Calculated properties

MgMnSnO4 (Imma) | r2SCAN+U | volume: 12 Å3/atom
HfTiMoNi (F-43m) | r2SCAN | Hf 5d contribution to N(E_F) in states per eV per Hf atom: 0.28 | Ti 3d contribution to N(E_F) in states per eV per Ti atom: 0.46 | Mo 4d contribution to N(E_F) in states per eV per Mo atom: 0.28 | Ni 3d contribution to N(E_F) in states per eV per Ni atom: 0.57